fluorinated m-HfO₂(1̄11) (18.3 F/nm²), one impact of a neutral 35 eV Ar atom, normal incidence, aimed 0.1 Å from the highest atom (F), path passing 0.08 Å from F 1.8 Å above the top and 0.69 Å from Hf at the top, slab at 0 K, at peak force on the projectile
functional: r²SCAN molecular dynamics
remark: one trajectory, not a mean
net force on the projectile: 41.7 eV/Å
internuclear distance between the projectile and the closest F atom: 1.43 Å
projectile depth coordinate measured from the host's highest atom (positive into the solid): -2.83 Å

amorphous In-Ga mixed oxide with a molar In-to-Ga ratio of 1:5, O atom (neighbours Ga at 1.85 Å (which has 4 O), Ga at 1.91 Å (4 O), Ga at 1.96 Å (4 O); 2.23 Å from the defect) at an O vacancy (charge +2; the missing O was bonded to 3 Ga; nearest metals Ga at 1.8 Å, Ga at 2.3 Å, Ga at 2.4 Å, Ga at 2.5 Å and In at 3.5 Å), 1 eV smearing, energy calibration from the experimental ZnO peak position
functional: r²SCAN with half a core hole
remark: not checked against measurements; a learned potential made the glass
O K-edge XAS peak cross-section (1st of 3 peaks): 1.37 Mb
maximum cross-section σ_max of O K-edge absorption peak 2 of 3: 0.97 Mb
peak absorption cross section σ_peak at the oxygen K edge (3rd peak out of 3): 0.42 Mb

loss of one H atom from adsorbed C₂H₄ to the Rh(100) surface, leaving CH₂CH* and H*
functional: harmonic transition-state theory on RPBE//rev-vdW-DF2
log10 of the rate constant of the forward reaction in s⁻¹ at 200 °C: 8.0
log10 of the rate constant of the forward reaction in s⁻¹ at 300 °C: 8.8
log10 of the rate constant of the forward reaction in s⁻¹ at 400 °C: 9.3
log10(k_rev/s⁻¹) at 300 °C, per site at unit coverages: 8.0
log10 of the reaction probability per incident gas molecule at 300 °C: -1.9

Al(CH3)3 adsorbed on Al/Rh-terminated RhAl(110) precovered with 15.8 Al per nm², 1.01 nm² cell
functional: rev-vdW-DF2
adsorption-induced work function change: -0.07 eV
maximum harmonic vibrational wavenumber of the adsorbate: 3016 cm⁻¹

short-circuited Ru(0001)/Hf₀.₅Zr₀.₅O₂(111)/Ru(0001) capacitor with a polar Pca2_1 film, 6 cation planes thick, ordered alloy, hcp Ru strained to fit the film, abrupt single-domain model, polarization counted from cubic fluorite, with Sr in place of all the outermost cations and 1 O removed for each outermost cation at its top interface, polarized toward the top interface
functional: LDA on r²SCAN+rVV10 geometries
remark: not checked against measurements; rough, as the potential in the film isn't linear
ΔΦ_Bn (top interface, vs. stoichiometric interface): 0.63 eV

wurtzite GaN [P63mc], Mn on Ga's site next to S on N's site, net spin 4 μB at charge +1 and 5 μB at charge 0, in a metastable form at charge +1
functional: HSE06
configuration coordinate displacement ΔQ for the +1/0 transition: 1.58 amu^½ Å
ΔR_max between charge states +1 and 0: 0.17 Å

amorphous Ga-Zn mixed oxide with a molar Ga-to-Zn ratio of 1:5, O atom (bonded to 4 Zn at 1.90 to 1.97 Å), quenched sample no. 5, free of defects
functional: r2SCAN
remark: such values missed their lab check; a learned potential made the glass
NQCC C_Q for ¹⁷O: -1.59 MHz
η (EFG): 0.84

Si(110), with one H on each top Si atom, then modified (added HCl: 0.8 per nm²), recoil ejection of Cl from the surface, kick along the outward normal to the Cl atom, which has 1 Cl-Si bond to the surface and lies 0.85 Å below the highest atom, 1.25 nm² cell at 0 K
functional: RPBE on r²SCAN geometries
remark: the same calculation in r2SCAN missed its lab check on differences between elements' cohesive energies
neutral Cl removal energy at frozen geometry: 3.79 eV

corundum (Al₂O₃), Li_Al defect, charge -1, spin 1/2, about C1 symmetry, nucleus: Al with 6 O at 1.83 to 1.97 Å, 1.87 Å from the atom with the most spin
functional: DD-PBE0 on HSE06 geometries
remark: the isotropic part lacks core polarization
²⁷Al Fermi contact coupling A_iso: -24.6 MHz
axial part b of the aluminum-27 hyperfine interaction (A∥ = A_iso + 2b): 1.24 MHz

OH-terminated α-cristobalite SiO₂(101) with 4.9 single Si-OH groups per nm², band of the symmetric Si-Cl stretch of Cl bonded to Si (one mode per cell) at the reacting site after the step O-SiMe3* + SiCl4 → O-SiCl3* + SiMe3Cl (earlier: SiMe3(NMe2) binds at O-H and loses NMe2 as HNMe2), cell area 1.6 nm²
functional: PBEsol
remark: not checked against measurements; the product may have lower forms; less sure, as it couples to atoms that were held; rough, from few k-points
infrared intensity per cell, sum of the two in-plane polarizations: 1.4 km/mol

ScAl7N8 [#8], Al-site Bi, an ordered alloy, on the 2a site with 4 N neighbours at a mean 1.91 Å
functional: r²SCAN with HSE06 band edges
ZPL energy for electron capture by the +1 charge state: 3.01 eV
Franck–Condon shift for electron capture at charge +1: 0.61 eV
mean phonon energy E_ph for capture of an electron by the +1 charge state: 76 meV
lower bound on the Huang–Rhys factor S for electron capture in charge state +1: 8.1
classical barrier for electron capture by multiphonon emission at a center of charge +1: 2.37 eV
PL band width W(300 K) for electron capture by the +1 state: 0.53 eV

W, vacancy-assisted diffusion of substitutional vanadium on W sites, path: the lowest for long-range travel
functional: PBEsol
remark: a rival form or path lies close; this method missed its lab check
activation energy for migration under hydrostatic strain, volume change -1.5%: 1.842 eV
activation energy for migration under hydrostatic strain, volume change +1.5%: 1.809 eV
lowest migration barrier over all orientations under -2% biaxial strain in the (110) plane: 1.712 eV
lowest migration barrier over all orientations under +2% biaxial strain in the (110) plane: 1.682 eV
minimum hopping barrier among orientations at ε = -1% under uniaxial stress σ ∥ [100]: 1.823 eV
minimum hopping barrier among orientations at ε = +1% under uniaxial stress σ ∥ [100]: 1.814 eV

inward hopping of P at the Ir (100) facet, 1.7 × 10¹⁴ P atoms/cm², migration from the most favorable site no deeper than 2.15 Å to the most favorable one 2.15–4.3 Å deep
functional: rev-vdW-DF2
remark: not checked against measurements; the real surface reconstructs, unlike this one; a host atom moved far off its site; the saddle leads to a state with a displaced host atom
prefactor of the rate constant at 300 °C: 4.5e+12 s⁻¹

Mo₃Al [No. 223], Ni diffusion by exchange with a vacancy, substitutional on the Mo site, paired with V_Mo
functional: r2SCAN
nickel Bader net charge in the minimum-energy state: -0.65 e
m_Ni, lowest-energy state: 0 μ_B
ΔV_rel (ground state): -7.0 Å^3
shortest Ni-Mo distance in the lowest-energy state: 2.51 Å
shortest Ni-Al distance in the lowest-energy state: 2.61 Å

bilayer of GaSe-type GaInSe2 (Se-Ga-In-Se from the bottom) on GaSe-type GaInSe2 (Se-In-Ga-Se from the bottom) in AbbA BaaB stacking, stacking listed bottom to top, anions in uppercase
functional: r²SCAN+rVV10
remark: not checked against measurements
vacuum-aligned VBM (upper-side vacuum as zero, at 0.14 of the Γ-to-K path): -5.999 eV
VBM weight on layer 1 from the bottom: 50 %
VBM weight on layer 2 from the bottom: 50 %
E_CBM(Γ) − E_vac (top side): -4.459 eV
wavefunction weight on layer 1 from the bottom at the conduction band edge E_c: 50 %
wavefunction weight on layer 2 from the bottom at the conduction band edge E_c: 50 %

Mg-substituted Pbca Hf₀.₅Zr₀.₅O₂ (antipolar orthorhombic), Mg/(all cations) = 6.25%, compensating O vacancy site fraction = 3.12%, on a (001) polar-phase template at -2% epitaxial strain, in its own energetically favored orientation, one Hf₁₅Zr₁₅Mg₂O₆₂ quasirandom configuration
functional: r²SCAN+rVV10
remark: not checked against measurements
energy relative to the polar orthorhombic Pca2_1 film: -44.9 meV per formula unit